DFT results

inward diffusion of F at the Mo(110) surface, the most weakly bound atom of an adsorbed layer of 5.3 F atoms/nm² (3 per cell), with the others left on the surface, from its most stable site on the surface to that 2.15 to 4.3 Å deep; rev-vdW-DF2 (remark: not checked against measurements; the saddle leads to a state with another adatom moved); effective barrier for the overall process, ZPE not included 5.85 eV; zero-point vibrational energy (ZPVE) correction to the barrier height 0.03 eV; attempt frequency at 300 °C 1.3e+12 s⁻¹
O diffusion into the Al-terminated θ-CuAl2(001) surface, θ_O = 9.6 nm⁻² (7 atoms/cell), least-bound adatom, IS: lowest on-surface minimum, FS: lowest subsurface minimum at depth ≤ 2.15 Å, rest of the adlayer still adsorbed; RPBE on rescaled rev-vdW-DF2 geometries (remark: not checked against measurements; the layer reconstructs the surface, and other reconstructions may be lower; a whole plane shifted sideways, so it may depend on the slab's size); effective barrier for the overall process, ZPE not included 0.55 eV